Simulation summary

## PbPdCl<sub>6</sub> (space group R-3m)
HSE06 results
calculated VBM–CBM gap: 1.75 eV